Relaxed structures from a DFT study of N on O's site near the interface of SiO2 on the polar faces of Al0.25Ga0.75N

They can include metastable forms and reference structures, such as a clean host or a free molecule. Learned potentials proposed many of the starting structures, and made any amorphous part.

A periodic cell (Al40Ga118H12N151O145Si66, charge -1), relaxed in HSE06:
532
Lattice="11.0371 11.4701 0 -11.9201 11.4701 0 0.8757 -0.6175 24.9292" pbc="T T T"
N -2.983 7.177 0.492
N -9.179 8.836 0.452
N 2.305 8.835 0.454
N -3.425 18.649 0.499
N -6.859 11.058 0.592
N 4.625 11.058 0.598
N -2.074 4.155 0.691
N 3.297 5.713 0.728
N 0.164 6.441 0.711
N -6.056 7.929 0.69
N 5.425 7.929 0.699
N -2.521 15.627 0.685
N 5.8 16.361 0.75
N 2.854 17.185 0.721
N -0.281 17.915 0.708
N -0.723 9.559 0.841
N -3.699 10.317 0.845
N 0.592 14.863 0.847
N -5.682 16.362 0.75
N -1.107 1.132 0.94
N 1.035 3.39 0.862
N 7.785 10.317 0.855
N -10.04 11.879 0.878
N 1.44 11.882 0.872
N -1.551 12.603 0.929
N -4.702 13.373 0.869
N 6.783 13.371 0.879
N -1.164 21.033 0.852
N -7.79 14.162 0.962
N 3.694 14.163 0.958
Ga -1.183 7.708 1.235
Ga -7.386 9.296 1.221
Ga 4.095 9.296 1.228
Ga -1.626 19.182 1.24
Ga -0.323 4.696 1.348
Ga -3.449 5.406 1.255
Ga 1.923 7.03 1.275
Ga -4.26 8.508 1.307
Ga 7.219 8.509 1.32
Al -10.426 10.061 1.292
Al 1.053 10.062 1.279
Ga -5.131 11.553 1.349
Ga -8.176 12.315 1.323
Ga 3.305 12.316 1.317
Ga -0.768 16.167 1.336
Ga -3.894 16.877 1.257
Ga 1.479 18.5 1.271
Ga -2.467 2.392 1.416
Ga 2.787 3.972 1.44
Al 5.019 6.171 1.387
Al -1.993 10.851 1.428
Al 9.487 10.853 1.446
Ga 6.352 11.551 1.362
Ga -2.913 13.862 1.402
Ga 2.346 15.441 1.425
Al 4.577 17.64 1.379
Al 0.592 1.652 1.469
Al 0.149 13.124 1.454
Ga -6.015 14.64 1.506
Ga 5.467 14.639 1.507
N -3.447 5.448 3.239
N -1.207 7.715 3.207
N -4.326 8.481 3.25
N -7.376 9.228 3.219
N 4.104 9.227 3.224
N 1.102 9.98 3.19
N -3.892 16.924 3.241
N -1.651 19.193 3.214
N 0.658 21.453 3.206
N 0.625 1.645 3.329
N -0.311 4.691 3.289
N 5.002 6.221 3.286
N 1.97 7.013 3.256
N 7.154 8.485 3.264
N -2.041 10.791 3.297
N 9.441 10.795 3.315
N -5.155 11.561 3.293
N 6.329 11.558 3.308
N -8.196 12.328 3.292
N 3.287 12.325 3.283
N 0.183 13.117 3.311
N -2.954 13.88 3.339
N -0.756 16.166 3.275
N 4.561 17.688 3.276
N 1.528 18.485 3.253
N 2.806 4.002 3.37
N 8.53 13.876 3.355
N -6.017 14.68 3.414
N 5.466 14.676 3.415
N 2.366 15.471 3.353
Ga -0.698 9.497 3.845
Ga -2.089 4.212 3.928
Al 3.258 5.754 3.922
Ga 0.165 6.482 3.879
Ga -2.97 7.221 3.888
Al -6.061 7.987 3.864
Al 5.418 7.99 3.877
Al 2.38 8.759 3.883
Ga -3.83 10.274 3.9
Ga 7.656 10.274 3.922
Ga -6.909 11.021 3.921
Ga 4.569 11.019 3.925
Ga -9.971 11.799 3.883
Ga 1.507 11.796 3.862
Ga -1.603 12.595 3.907
Ga 9.88 12.594 3.933
Ga 3.676 14.126 3.945
Ga 0.586 14.913 3.93
Ga -2.533 15.684 3.917
Al -5.606 16.448 3.928
Al 5.875 16.447 3.921
Al 2.817 17.22 3.908
Ga -0.281 17.954 3.874
Ga -3.411 18.694 3.898
Al 1.94 20.229 3.885
Ga -1.141 20.971 3.867
Ga 1.029 3.439 3.954
Ga -4.718 13.345 3.962
Ga 6.765 13.344 3.972
Ga -7.8 14.129 3.957
N 3.225 5.765 5.823
N 0.187 6.451 5.848
N -2.965 7.244 5.834
N -6.075 8.025 5.771
N 5.405 8.03 5.787
N 2.397 8.741 5.803
N -0.708 9.503 5.782
N -3.879 10.307 5.848
N -9.985 11.812 5.825
N 1.493 11.808 5.797
N -1.614 12.581 5.832
N 0.55 14.926 5.85
N -5.604 16.446 5.821
N 5.877 16.444 5.813
N 2.785 17.228 5.806
N -0.261 17.928 5.841
N -3.405 18.722 5.846
N 1.957 20.211 5.809
N -1.151 20.984 5.812
N 0.994 3.446 5.882
N -2.04 4.217 5.87
N 7.617 10.309 5.874
N -6.888 11.011 5.883
N 4.59 11.006 5.886
N 9.874 12.584 5.864
N -4.741 13.312 5.889
N 6.745 13.31 5.902
N -7.809 14.126 5.894
N 3.666 14.121 5.879
N -2.485 15.693 5.855
Al 1.923 6.997 6.439
Ga -1.184 7.738 6.444
Al -7.341 9.256 6.448
Ga 1.046 10.034 6.441
Ga -2.063 10.768 6.395
Ga 9.424 10.782 6.448
Ga 0.17 13.101 6.423
Ga -2.949 13.873 6.429
Al -0.74 16.17 6.44
Al 1.48 18.452 6.42
Ga 0.613 1.625 6.472
Ga 2.779 3.968 6.466
Al -0.298 4.699 6.455
Ga -3.406 5.464 6.513
Ga 5.005 6.251 6.515
Ga -4.314 8.506 6.483
Ga 7.166 8.508 6.504
Al 4.124 9.253 6.464
Al -5.162 11.565 6.48
Al 6.316 11.557 6.482
Ga -8.225 12.316 6.484
Ga 3.245 12.313 6.475
Ga 8.536 13.869 6.456
Ga -6.022 14.658 6.501
Ga 5.447 14.658 6.486
Ga 2.33 15.43 6.452
Ga -3.847 16.938 6.514
Ga 4.561 17.717 6.5
Ga -1.624 19.213 6.46
Ga 0.609 21.503 6.453
N -0.298 4.667 8.335
N 1.92 6.992 8.344
N -2.074 10.733 8.307
N 0.195 13.064 8.338
N -2.95 13.864 8.334
N -0.738 16.142 8.314
N 1.482 18.431 8.319
N 0.647 1.581 8.412
N 2.812 3.934 8.4
N -1.219 7.75 8.379
N -4.361 8.473 8.442
N -7.306 9.237 8.36
N 4.145 9.23 8.379
N 1.037 10.105 8.39
N 9.429 10.769 8.381
N -5.168 11.594 8.376
N 6.308 11.577 8.371
N -8.251 12.364 8.437
N 3.214 12.359 8.423
N 8.532 13.855 8.371
N 5.418 14.697 8.435
N 2.36 15.389 8.381
N -1.655 19.239 8.403
N 0.618 21.565 8.415
N -3.452 5.438 8.46
N 5.051 6.251 8.505
N 7.12 8.483 8.466
N -6.047 14.697 8.455
N -3.895 16.92 8.457
N 4.609 17.712 8.491
Ga 0.111 6.466 8.938
Ga -1.614 12.545 8.856
Al -7.799 14.157 8.949
Al 3.666 14.151 8.933
Ga -0.334 17.926 8.941
Ga 1.934 20.228 8.907
Ga 1.033 3.396 9.031
Ga -2.068 4.167 9.014
Ga 3.26 5.709 9.049
Ga 2.338 8.804 8.983
Ga -0.73 9.527 9.024
Ga -3.841 10.279 8.971
Ga 7.645 10.284 9.001
Ga -6.918 11.047 9.027
Ga 4.547 11.04 9.014
Al -9.968 11.842 9.036
Al 1.465 11.861 9.017
Ga 9.864 12.572 8.967
Ga 6.76 13.377 9.017
Ga 0.573 14.846 9.033
Ga -2.503 15.638 8.992
Ga 2.824 17.148 9.031
Ga -2.98 7.237 9.093
Al -6.067 8.004 9.143
Ga -4.683 13.388 9.052
Al -5.603 16.428 9.143
Al 5.872 16.418 9.134
Ga -3.418 18.706 9.112
Ga -1.155 21.004 9.066
Al 5.402 8.017 9.164
N -1.648 12.49 10.702
N -7.821 14.205 10.787
N 3.648 14.193 10.774
N 1.909 20.156 10.84
N -2.047 4.105 10.924
N 0.14 6.485 10.857
N 2.254 8.78 10.936
N -3.84 10.275 10.888
N 7.678 10.296 10.913
N 1.478 11.929 10.918
N 9.862 12.586 10.868
N -2.482 15.591 10.883
N -0.296 17.956 10.857
N 1 3.314 10.971
N 3.178 5.765 11.031
N -2.972 7.234 11.033
N -0.733 9.537 10.984
N -6.95 11.027 11.018
N 4.511 11.033 10.994
N -9.931 11.856 10.986
N -4.6 13.4 11.019
N 6.818 13.38 10.956
N 0.537 14.772 10.959
N 2.753 17.186 11.016
N -6.154 8.071 11.129
N 5.318 8.096 11.145
N -5.611 16.41 11.103
N 5.871 16.397 11.091
N -3.398 18.703 11.055
N -1.108 21.048 11.057
Al 1.842 7.011 11.204
Al 1.422 18.416 11.169
Ga 3.267 12.441 11.346
Ga -2.086 10.808 11.428
Al 0.552 1.548 11.537
Ga -0.28 4.675 11.511
Ga -10.322 10.044 11.522
Ga 9.42 10.831 11.528
Ga -5.121 11.597 11.523
Ga 6.323 11.591 11.517
Ga -8.123 12.474 11.479
Al -2.729 13.827 11.547
Al 8.579 13.836 11.536
Ga -0.726 16.106 11.543
Ga 2.75 3.914 11.648
Ga 0.961 10.23 11.638
Ga 5.38 14.545 11.583
Ga -6.071 14.553 11.585
Ga 2.279 15.336 11.637
Ga -3.322 5.404 11.664
Ga -1.172 7.742 11.705
Ga -4.284 8.539 11.674
Ga 7.203 8.544 11.679
Al -7.545 9.328 11.653
Al 3.894 9.365 11.7
Al -0.104 13.048 11.691
Ga -3.749 16.852 11.666
Ga -1.592 19.196 11.736
Ga 4.966 6.235 11.802
Ga 4.525 17.679 11.788
N -1.561 13.662 12.937
O -0.003 11.631 13.012
O -6.829 13.469 13.043
O -8.761 9.67 13.113
O 4.758 13.535 13.057
O 0.259 0.988 13.162
H 2.808 3.786 13.171
H -0.952 7.855 13.225
O 2.917 9.702 13.216
O 8.879 13.614 13.23
H 2.354 15.23 13.164
O -0.518 16.676 13.248
O -0.07 5.12 13.252
O 6.498 11.366 13.28
O -4.958 11.451 13.297
H -1.392 19.346 13.253
O -2.753 5.279 13.376
O -3.986 8.946 13.434
O 7.567 8.914 13.441
O -3.211 16.589 13.38
O 4.997 6.067 13.631
O 4.583 17.556 13.62
O -2.414 11.053 13.739
O 9.115 11.053 13.664
Si -1.278 12.318 13.872
Si 9.875 12.568 13.924
Si -3.969 10.435 14.034
Si 7.543 10.41 14.009
Si -1.366 5.229 14.185
Si -1.812 16.618 14.184
Si -8.455 9.269 14.702
Si -6.69 13.731 14.652
Si 4.87 13.756 14.656
O 2.904 19.173 14.74
O 3.316 7.66 14.806
Si 3.15 9.253 14.776
O -5.517 14.874 14.794
O 6.039 14.891 14.841
O -7.112 10.102 14.946
Si 4.193 6.32 15.002
Si 3.778 17.829 14.986
O 4.55 9.947 15.109
O -1.293 3.989 15.221
O 3.054 5.182 15.245
O -1.325 6.529 15.187
O -8.166 14.143 15.169
O 3.397 14.184 15.172
O -1.687 15.383 15.22
O 2.647 16.691 15.249
O -1.832 17.949 15.157
O -0.965 12.755 15.409
O -0.838 1.449 15.468
O -4.553 10.464 15.558
O 7.066 10.525 15.556
O -6.261 12.497 15.588
O 5.252 12.476 15.556
O 0.818 14.693 15.639
O 1.186 3.209 15.673
Si 2.717 3.716 15.828
O -9.621 9.53 15.8
Si 2.339 15.209 15.816
O 1.981 9.58 15.861
Si -6.083 10.925 15.873
Si 5.523 10.933 15.914
Si -0.732 14.304 15.916
O -4.13 16.999 15.938
Si -0.379 2.934 15.996
O -3.642 5.556 15.953
Si -4.751 15.482 16.093
Si 6.765 15.518 16.139
O -6.33 6.541 16.345
Si -2.451 6.64 16.319
Si -2.94 18.093 16.296
O 5.133 6.474 16.355
O 8.662 8.22 16.542
O -2.767 8.233 16.55
O -0.491 9.637 16.654
O -3.716 14.405 16.708
O -1.012 21.123 16.696
O 7.767 14.44 16.807
Si 1.039 9.403 17.175
O -5.918 15.645 17.211
O 5.575 15.712 17.225
Si 0.529 20.855 17.162
O 2.983 3.772 17.401
Si -1.933 9.369 17.363
Si 9.463 9.356 17.394
O -6.549 10.57 17.372
O 5.133 10.644 17.444
O 2.591 15.254 17.393
O -1.209 14.36 17.487
O -0.78 3.034 17.574
O -2.824 10.699 17.637
Si 5.664 5.681 17.695
O 8.584 10.688 17.723
Si 5.225 17.217 17.694
O -2.386 17.631 17.746
O -1.929 6.159 17.776
O 1.143 7.948 17.937
O 0.646 19.407 17.93
Si -2.75 14.356 18.02
Si -2.316 2.937 18.122
O -10.008 10.531 18.217
O 1.47 10.551 18.256
O 6.992 6.191 18.527
O -4.484 6.258 18.531
O 4.449 5.586 18.745
Si 2.742 16.085 18.742
O 4.001 17.111 18.735
Si 3.167 4.593 18.755
Si -2.971 5.758 18.95
O -1.516 8.909 18.864
Si -6.5 10.998 18.926
O -2.982 13.012 18.864
O 8.569 13.031 18.932
Si -3.402 17.18 18.92
O -2.041 20.331 18.884
O 1.887 5.552 18.992
Si 5.033 11.062 18.99
Si -3.4 11.47 18.962
O -3.199 15.572 19.013
O 1.435 17.013 18.956
O -2.799 4.147 19.104
Si 8.089 11.503 19.058
O -7.387 12.343 19.145
O 4.094 12.379 19.143
O -4.971 11.374 19.189
Si 1.448 7.077 19.294
Si 0.977 18.526 19.277
O 6.527 11.494 19.367
Si -10.195 11.077 19.743
O 3.411 3.411 19.814
O -6.978 9.709 19.807
O 4.514 9.756 19.826
Si 1.288 11.11 19.775
O 2.99 14.917 19.818
O 2.127 1.157 19.951
O 2.678 7.824 20.026
O 1.701 12.658 19.98
O 2.203 19.273 20.014
Si -8.313 13.306 20.082
Si 3.18 13.341 20.091
Si -1.461 9.836 20.199
Si 10.003 9.793 20.21
O 11.239 10.818 20.169
O -0.239 10.88 20.213
O -2.501 6.488 20.305
O 0.17 6.894 20.301
O -2.771 10.755 20.274
O 8.727 10.754 20.346
O -2.941 17.884 20.296
O -0.288 18.32 20.292
Si -8.171 9.093 20.72
Si 3.324 9.123 20.733
O -9.287 10.257 20.792
O 2.195 10.275 20.817
Si -1.227 7.125 21.075
Si -1.683 18.548 21.07
O -1.369 8.716 21.339
O -1.813 20.139 21.342
O -7.582 13.356 21.517
O 3.923 13.38 21.52
O -6.126 11.218 22.105
O 5.352 11.221 22.12
O -7.826 8.655 22.251
O 3.67 8.673 22.262
O -1.343 6.468 22.586
Si -6.672 12.629 22.608
Si 4.815 12.637 22.615
O -1.799 17.913 22.59
O 5.365 4.204 23.231
O -5.318 8.633 23.17
O 6.17 8.634 23.179
O 4.924 15.67 23.234
O 0.013 4.278 23.297
O 1.585 7.308 23.251
O -0.429 15.742 23.295
O 2.327 16.178 23.346
O 1.127 18.781 23.254
O -1.263 1.921 23.389
O -2.686 4.105 23.391
O 2.771 4.704 23.352
O -4.064 6.258 23.401
O -5.484 13.414 23.383
O -1.707 13.389 23.383
O 6.007 13.416 23.392
O -3.136 15.565 23.386
O -4.506 17.729 23.411
O 1.555 0.874 23.521
Ga -5.455 10.369 23.537
Ga 6.028 10.37 23.547
O 1.112 12.339 23.51
O 4.25 18.082 23.548
O 4.691 6.614 23.557
O -2.736 8.33 23.565
O 8.753 8.331 23.572
Si 2.721 8.379 23.563
O -1.14 10.348 23.639
O 10.342 10.351 23.64
O -3.713 10.904 23.58
O 7.77 10.905 23.592
Si 2.266 19.85 23.56
Ga 1.208 5.57 23.688
Si -2.508 6.747 23.681
O -9.459 9.864 23.679
O 2.022 9.861 23.686
O -7.787 12.122 23.749
O 3.689 12.134 23.746
Ga -4.896 15.189 23.733
Ga 6.588 15.194 23.734
Ga 0.761 17.04 23.686
Si -2.951 18.218 23.689
Si -1.259 3.464 23.805
Si -5.316 7.233 23.845
Si -1.706 14.931 23.8
Ga -0.192 0.593 23.891
Si 4.218 5.079 23.857
Si 6.164 7.234 23.855
Ga -0.634 12.061 23.88
Si 3.775 16.55 23.851
Si -2.612 9.853 24.008
Si 8.873 9.854 24.017
Si 2.284 11.413 24.045
Si -9.196 11.412 24.051
H 1.94 2.752 24.768
H 0.099 9.038 24.752
H -3.868 12.727 24.775
H 7.62 12.722 24.785
H 1.496 14.228 24.753
H -0.343 20.516 24.763
H -6.823 13.582 24.879
H 4.667 13.584 24.876
